{"compound": "La-doped antipolar orthorhombic Pbca HfO₂ with 6.25% La on the cation sites and 1.56% charge-compensating O vacancies on the O sites", "system": "film constrained in plane to the (001) net of the polar phase, biaxially strained by +2%, own lowest-energy orientation, alloy modeled by one Hf₃₀La₂O₆₃ SQS", "method": "DFT (LDA)", "remark": "not checked against measurements", "energy above the polar Pca2_1 film [meV per formula unit]": -22.6}
{"compound": "antipolar orthorhombic (Pbca) Hf0.5Zr0.5O2", "system": "clamped to the polar phase's (101) plane at -2% biaxial strain, in its own lowest orientation, one quasi-random Hf16Zr16O64 cell", "method": "DFT (PBEsol)", "remark": "not checked against measurements", "energy above the polar Pca2_1 film [meV per formula unit]": -23.0}
{"compound": "antipolar orthorhombic (Pbca) ZrO2", "system": "clamped to the polar phase's (101) plane at -3% biaxial strain, in its own lowest orientation", "method": "DFT (LDA)", "remark": "not checked against measurements", "energy above the polar Pca2_1 film [meV per formula unit]": -27.2}
{"compound": "polar orthorhombic (Pca21) ZrO2 with Ga on 6.25% of the cation sites and compensating vacancies on 1.56% of the O sites", "system": "clamped to the polar phase's (001) plane at +1% biaxial strain, in its own lowest orientation, one quasi-random Zr30Ga2O63 cell", "method": "DFT (PBEsol)", "remark": "not checked against measurements", "energy above the polar Pca2_1 film [meV per formula unit]": -4.1}